When an antipolar o-ZrO2 (100) film (Pbca, freestanding, 7 cation layers thick) (Miller indices referred to a 10.1 × 5.3 × 5.1 Å cell, clean surface) is calculated with one-shot HSE06 on r2SCAN+rVV10 orbitals and geometries (remark: not checked against measurements), the surface energy (mean of both faces) is 1.81 J/m², the energy relative to the bulk monoclinic (P21/c) phase is 485.8 meV per cation and the energy of the crystal that it was cut from relative to the bulk monoclinic (P21/c) phase is 54.5 meV per cation.
We ran r2SCAN on r2SCAN+rVV10 geometries on an antipolar o-Hf0.5Zr0.5O2 (011) film (Pbca, freestanding, 8 cation layers thick) (Miller indices referred to a 10.0 × 5.2 × 5.1 Å cell, alternating Hf and Zr planes, clean surface) (remark: not checked against measurements) and found that its surface energy (mean of both faces) is 1.81 J/m², its energy relative to the bulk monoclinic (P21/c) phase is 556.5 meV per cation, its energy of the crystal that it was cut from relative to the bulk monoclinic (P21/c) phase is 40.9 meV per cation and its magnitude of the difference between its faces' vacuum levels is 0.05 eV.
We ran r2SCAN+rVV10 on an unsupported 6-cation-layer (100) slab cleaved from ferroelectric o-HfO2 (Pca21) (2 × 1 surface unit cell, both faces bare, polar direction [001]) (remark: not checked against measurements) and found that its surface energy (mean of both faces) is 1.99 J/m², its energy relative to the bulk monoclinic (P21/c) phase is 566.8 meV per cation, its energy of the crystal that it was cut from relative to the bulk monoclinic (P21/c) phase is 44.8 meV per cation and its magnitude of the difference between its faces' vacuum levels is 0.00 eV.